Simulation summary

At the WC level, the (100) surface of LaRhGa [P4/nmm] (8.6 Å film) shows a WF of 2.94 eV.
According to PBEsol, the CN(010) surface [Pnnm, no. 58] (10.6-Å-thick slab) (remark: doubtful) has a WF of 4.14 eV.
According to optB88-vdW, the (110) surface of Zr2AuAg [P4mm] (4.9 Å film) has a WF of 4.37 eV.
According to BEEF-vdW, a (0001) film of TaNi3 (about 13 Å thick, with Fe for the outermost Ni) has a WF of 5.38 eV.
According to r2SCAN, the (110) surface of Zr [Fm-3m] (11.0 Å film) has a WF of 3.16 eV. Experiment gives Zr (P63/mmc) a work function of 4.05 eV (thermionic).
At the optB88-vdW level, the ZnAuCa₄(110) surface [P4/mmm, no. 123] (10.3-Å-thick slab) shows a WF of 3.08 eV.
At the r2SCAN level, the Rh₂Mo(100) surface [Pnma, no. 62] (7.1-Å-thick slab) shows a WF of 4.69 eV.
According to PBEsol+U, the (0001) surface of AmCl3 [P63/m] (6.2 Å film) (remark: doubtful) has a WF of 6.58 eV.
According to HSE06, the Hg₂U(101̄0) surface [P6/mmm, no. 191] (13.2-Å-thick slab) has a WF of 4.45 eV.
According to r2SCAN+rVV10, the Ni₂Zr₅(100) surface [C2/c, no. 15] (7.6-Å-thick slab) has a WF of 3.01 eV.
At the PBEsol level, the Sc₈C₂O(110) surface [C2/m, no. 12] (5.6-Å-thick slab) shows a WF of 3.07 eV.
According to LDA, the Cu₂YMg₂Ge₂(112̄0) surface [R3̄m, no. 166] (10.5-Å-thick slab) has a WF of 4.23 eV.
At the HSE06 level, a slab cut parallel to the (001) plane of InPt₃Rh (approximately 8 Å in thickness, {110}-oriented in the parent tetragonal frame, cadmium in place of the outermost indium) (remark: doubtful: this k-mesh is coarse for a metal) shows a WF of 5.03 eV.
At the vdW-DF level, the (100) surface of TiNiSi2 [P4/nmm] (10.7 Å film) shows a WF of 4.30 eV.
According to r2SCAN, the (11-20) surface of IrCo4Ni2 [R3m] (6.3 Å film) has a WF of 4.50 eV.
According to r2SCAN+SOC, the WNb₂(001) surface [I4/mmm, no. 139] (4.9-Å-thick slab) has a WF of 3.51 eV.
According to HSE06, the (110) surface of Co2Si [Pnma] (8.8 Å film) has a WF of 4.53 eV.
At the vdW-DF2 level, the (001) surface of EuNiSi2 [Cmcm] (4.0 Å film) (remark: not the ground state) shows a WF of 3.95 eV.
At the r2SCAN level, the (110) surface of CoPt5Ni4 [P4/mmm] (7.6 Å film) (remark: doubtful) shows a WF of 5.20 eV.
According to PBEsol, the Pt₆Ba₂GeAs(112̄0) surface [R3̄m, no. 166] (10.0-Å-thick slab) has a WF of 4.36 eV.
According to r2SCAN+SOC, the orthorhombic molybdenum monoboride(100) surface (6.3-Å-thick slab) has a WF of 4.36 eV.
At the PBEsol level, the (11-20) surface of LuLaO2 [R-3m] (8.4 Å film) shows a WF of 3.03 eV.
According to PBEsol, the NiMoB₂(010) surface [P2₁/m, no. 11] (4.5-Å-thick slab) has a WF of 4.98 eV.
According to PBEsol, tungsten-site niobium (Nb_W) (next to 5 S and 1 Te) in a sheet of W₂S₃Te (1-in-12 replacement) (remark: doubtful) has a WF of 5.80 eV.
According to HSE06, the GaPtCa(112̄0) surface [P6̄m2, no. 187] (10.7-Å-thick slab) has a WF of 3.59 eV.
According to HSE06, the TiHfAsP(112̄0) surface [P3̄m1, no. 164] (7.2-Å-thick slab) has a WF of 4.15 eV.
At the PBEsol level, the NiSrGe₃(100) surface [I4mm, no. 107] (4.3-Å-thick slab) shows a WF of 3.86 eV.
At the HSE12s+SOC level, a slab cut parallel to the (100) plane of YLaMg (about 8 Å thick, with indium in place of the outermost magnesium) (remark: doubtful: this k-mesh is coarse for a metal) shows a WF of 3.37 eV.
At the WC level, the GaTi₃(111) surface [Pm3̄m, no. 221] (11.5-Å-thick slab) shows a WF of 3.97 eV.
At the r2SCAN level, the (100) surface of Pd4Ni5 [I4/mmm] (7.8 Å film) shows a WF of 4.49 eV.
At the r2SCAN+D3(BJ)-ATM level, the CuAu(101) surface [I4₁/amd, no. 141] (10.3-Å-thick slab) shows a WF of 4.70 eV.
According to r2SCAN, the InLa₂Ge(010) surface [Amm2, no. 38] (6.9-Å-thick slab) (remark: doubtful: the cell's symmetry or starting geometry may have kept it from a lower structure) has a WF of 3.24 eV.